Simulation summary

| Crystal | Symmetry | Case | Method | Result | experimental value |
|---|---|---|---|---|---|
| VWO5 | Amm2 | - | PBEsol | density of states within about 0.2 eV of the Fermi level 0.377 states/eV per atom; spin polarisation near the Fermi level 65.69 %; largest spin moment on one atom 0.531 μB | - |
| B2 FeCo | - | - | PBEsol | density of states within about 0.2 eV of the Fermi level 0.728 states/eV per atom; mean Fermi velocity 3.420 10⁵ m/s; spin polarisation near the Fermi level -60.74 %; largest spin moment on one atom 2.721 μB | ordered moment = 2.9 μB (for Fe, ordered alloy, neutron diffraction and magnetometer) |
| CoNi3Ge2Si2 | Pm | +2.25% biaxial strain in the (001) plane | LDA | density of states within about 0.2 eV of the Fermi level 0.310 states/eV per atom | - |
| Ti2Mo2CN | I-4m2 | at 3 GPa | RPBE | density of states within about 0.2 eV of the Fermi level 0.832 states/eV per atom | - |
| RuFe | Cmmm | at 12 GPa | PBEsol | density of states within about 0.2 eV of the Fermi level 1.270 states/eV per atom; mean Fermi velocity 3.753 10⁵ m/s; spin polarisation near the Fermi level -0.35 %; largest spin moment on one atom 2.601 μB | - |
| BaSrRu2O6 | Amm2 | - | revPBE | density of states within about 0.2 eV of the Fermi level 0.609 states/eV per atom; spin polarisation near the Fermi level -8.70 %; largest spin moment on one atom 0.385 μB | - |
| Ni2ZnGe | Fm-3m | at 3 GPa | PBEsol | density of states within about 0.2 eV of the Fermi level 0.455 states/eV per atom; mean Fermi velocity 6.617 10⁵ m/s | - |
| PtCo3Ge2Si2 | Pm | -1% uniaxial strain along [001] | WC | density of states within about 0.2 eV of the Fermi level 0.434 states/eV per atom | - |
| NbOSe | Cmmm | - | PBE | density of states within about 0.2 eV of the Fermi level 0.547 states/eV per atom | - |
| CrCoHgZn | P4mm | at 8 GPa | PBE | density of states within about 0.2 eV of the Fermi level 0.493 states/eV per atom; mean Fermi velocity 3.138 10⁵ m/s; spin polarisation near the Fermi level -14.01 %; largest spin moment on one atom 2.972 μB | - |
| PtNiGeSi | Pmc2_1 | +2.25% shear strain between [001] and [100] | PBE | density of states within about 0.2 eV of the Fermi level 0.254 states/eV per atom | - |
| TaIrCo2 | P4/mmm | - | r2SCAN | density of states within about 0.2 eV of the Fermi level 0.627 states/eV per atom; mean Fermi velocity 3.462 10⁵ m/s | - |